{"compound": "ordered Ta0.25Nb0.75Ru(0 1 0) surface", "space_group": "Cmmm", "system": "film 6.0 angstroms in thickness", "method": "PBE", "mean nearest-neighbour distance [Å]": 2.620, "film thickness measured between the outermost atomic centers [Å]": 5.166, "closest atom–atom distance [Å]": 2.583}